Calculated properties

We ran HSEsol on a neutral Ge-on-Si antisite in GeSi2O6 (C2) (36-atom cell) and found that its computed widest gap near the Fermi level is 6.477 eV and its computed gap between filled and empty levels is 6.477 eV.
We ran hybrid DFT (HSE06) on InScNP (R3m) and found that its computed band gap is 0.93 eV.
When Ta on the W site (Ta_W) (site 2 of 2) in NbW2ReS8 (Pmm2) (1/4 substitution) is calculated with r2SCAN+D3(BJ), the density of states within about 0.4 eV of the Fermi level is 0.352 states/eV per atom.
When CdPb2Cl6 (P-31m) is calculated with DFT-PBEsol, the mean electron mass is 0.38 electron masses.
We ran DFT-PBE on the (111) face of bcc molybdenum (4.6 Å thick film) and found that its work function is 3.88 eV. Measurements on it find a work function of 4.55 eV (bcc, single crystal, (111) face).
When HfZr2S2Se2Te2 (C2) is calculated with DFT (LDA) (remark: doubtful: it includes the strain energy of another functional's geometry), the energy of mixing from Hf3S2Se2Te2 and Zr3S2Se2Te2 in the C2 structure is 1.266 meV/atom.
When Bi2Sb2Se3TeS2 (Cm) is calculated with hybrid DFT (HSE06) (remark: doubtful: it includes the strain energy of another functional's geometry), the energy of mixing from Bi2Sb2Se3Te3 and Bi2Sb2Se3S3 in the Cm structure is -11.02 meV/atom.
We ran DFT-PBEsol on the (010) face of Ta2CSe (Imm2) (4.8 Å thick film) and found that its density of states within about 0.2 eV of the Fermi level is 0.735 states/eV per atom.
We ran DFT-PBE on the (11-20) surface of CuPt-ordered In2PAs (R3m) (4.2 Å film) and found that its electron affinity is 3.63 eV.
We ran DFT-PBE on the (100) face of CdZn2S3 (I-4m2) (5.9 Å thick film) and found that its computed band gap is 1.97 eV.
We ran DFT (LDA) on an ultrathin sheet of TiSnS4 (P2/m) (1-layer) (remark: doubtful) and found that its work function is 6.51 eV.
When an ultrathin sheet of PbFCl-type calcium hydride bromide (layer count 2) is calculated with PBE+D3, the electron affinity is 2.70 eV.